Calculations on the (100) surface of SrMgHfPt2 (I-4m2) (4.3 Å film) with PET-OMAD-S (machine-learned potential) yield a specific surface energy of 1.05 J/m^2.

With PBEsol, we obtain for V_In^0 in cubic Cr6InSi (Pm-3) (pure-element reservoirs, 32-atom supercell) an E_form of 1.83 eV.

With PET-OMAD-S (machine-learned potential), we obtain for Al substituting for Sn in La3Pd2NiSn3 (P31m) (1 in 9) an energy of substitution of 0.48 eV.

With r2SCAN, we obtain for a hexagonal Sr2NiCu(10-10) slab (P6_3/mmc) (10.8 Å thick) an average distance from each atom to its closest neighbor of 2.698 Å, an extent of the slab's atomic coordinates along the surface normal of 9.497 Å and a smallest interatomic separation of 2.331 Å.

Calculations on Cr_Al in Cr3Si-type Nb3Al (substituted fraction x = 1/16) with PBEsol yield a density of states within about 0.4 eV of the Fermi energy of 1.200 states/eV per atom.

Calculations on a tetragonal ordered In0.4Al0.6Sb(100) slab (I-4m2) (6.7 Å thick) with r2SCAN yield a computed band-gap energy of 0.24 eV.

Calculations on tetragonal Mg2MnAu9 (P4/mmm) with HISS (remark: doubtful) yield a density of states within about 0.4 eV of the Fermi energy of 0.218 states/eV per atom.

Calculations on Sn_Ga (site 3 of 3) in orthorhombic Ba2Pt3PdGa4 (C222) (substituted fraction x = 1/12) with HSE06 yield a density of states within about 0.4 eV of the Fermi energy of 0.427 states/eV per atom.

Calculations on a L12 VRh3(111) slab (4.3 Å thick) with PBEsol yield a computed band-gap energy of 0.00 eV.

Calculations on monoclinic Sr3Au2In7 (C2/m) with r2SCAN yield a ΔE_f of -0.51 eV atom⁻¹.

Calculations on La_Au^0 (site 2 of 3) in monoclinic LaAu6 (C2/c) (28-atom supercell, Au-rich conditions) with PBEsol yield an E_form of 2.45 eV.

With r2SCAN, we obtain for a neutral Ca vacancy in BaCaTa2O6 (P4/mmm) (40-atom cell, from the pure elements) (remark: doubtful) an E_form of 0.56 eV.

With r²SCAN-L, we obtain for tetragonal Ba2Pd4ZnAs3 (P-4m2) a density of states within about 0.4 eV of the Fermi energy of 0.506 states/eV per atom.

With PBEsol+DMFT, we obtain for MgFeAlO4 (Imma) a long-time d-shell moment in the paramagnet (maximum over sites) of 4.721 Bohr magnetons and an instantaneous d-shell moment (maximum over sites) of 4.747 Bohr magnetons.

With HISS, we obtain for a neutral Te vacancy in Sc5Ga2Te (Fmmm) (32-atom cell) a density of states within about 0.4 eV of the Fermi energy of 0.677 states/eV per atom.

With PBEsol, we obtain for ilmenite NiTiO3 a maximum local spin moment of 1.485 Bohr magnetons. Experiment gives it an ordered moment of 2.2 μB (trigonal, for Ni, 4.2 K).

With GAM, we obtain for an orthorhombic MgNiSn2(100) slab (Cmmm) (4.6 Å thick) a computed band-gap energy of 0.00 eV.

Calculations on a cubic Ba2Sr6Au(111) slab (Fm-3m) (7.0 Å thick) with r²SCAN+SOC yield a specific surface energy of 0.32 J/m^2.

Calculations on Re_Al in Heusler TiCo2Al (substituted fraction x = 1/8) with PBEsol yield a density of states within about 0.4 eV of the Fermi energy of 0.612 states/eV per atom, a degree of spin polarisation around E_F of 36.51 %, a total spin magnetic moment of the cell of 11.92 Bohr magnetons and a maximum local spin moment of 0.966 Bohr magnetons.

With HISS+SOC, we obtain for tetragonal AgCd2InSe4 (I-42m) a computed widest band gap in the vicinity of the Fermi level of 1.528 eV and a computed electronic gap between occupied and empty levels of 1.528 eV.

With HSE06, we obtain for monoclinic H4MnO2Cl2 (C2/m) (remark: not the ground state) a maximum local spin moment of 4.203 Bohr magnetons.

Calculations on a two-dimensional structure of monoclinic NbTi2Mo2S10 (Cm) (thickness 1 layer) with HSE06+D3(BJ) yield a density of states within about 0.2 eV of the Fermi energy of 0.328 states/eV per atom.

Calculations on Hf_Zr in tetragonal Zr2PdNi3In2 (P-4m2) (substituted fraction x = 1/8) with r²SCAN+rVV10 yield an energy of substitution of 0.04 eV.

Calculations on a neutral Zr vacancy in HfZrS4 (C2/c) (36-atom cell, from the pure elements) with optPBE-vdW (remark: doubtful: it includes the strain energy of another functional's geometry) yield an E_form of 8.21 eV.